Computed values

formula, symmetry, system, functional, remark, result
hexagonal TaB₂, -, "(11-20) facet, 6.2 Å thick film", rSCAN, doubtful: it includes the strain energy of another functional's geometry, surface energy 2.38 J/m²
GeSSe, P3m1, "sheet, 1 layer", PBE+D3(BJ), doubtful, electron affinity 5.48 eV